Calculated properties

Cs16TlAg7Nd8Br48 in Fm-3m, #225 by HSEsol (remark: 4f moments left out) => magnetic moment 0.00 μB/atom
NiZn2 intermetallic in P4/mmm, #123 by DFT (r2SCAN) => magnetic moment 0.00 μB/atom
Ba2CuGe2O7 in P-421m by DFT (r2SCAN) => magnetic moment 0.00 μB/atom
Zn16Se15S in Cm, #8 by r2SCANh => magnetic moment 0.00 μB/atom
HfNi2Ir intermetallic in P4/mmm, #123 by DFT (r2SCAN) => magnetic moment 0.13 μB/atom
CuZn2GaSe4 (copper zinc gallium selenide) in I-4, #82 by hybrid DFT (HSE06) => magnetic moment 0.00 μB/atom
NbPd2 intermetallic in Immm, #71 by DFT (r2SCAN) => magnetic moment 0.00 μB/atom
Zn2Co3O8 in P63mc by DFT (r2SCAN) (remark: the magnetic order is undecided) => magnetic moment 0.23 μB/atom